First-principles data

Re on Al's site in α-Al2O3 in R-3c (charge +2, spin 1, about C1 symmetry) was studied in HSE, where its net spin on all the Al atoms equals 0.04 electrons, its net spin on all the O atoms equals 0.49 electrons and its net spin on all the Re atoms equals 1.46 electrons.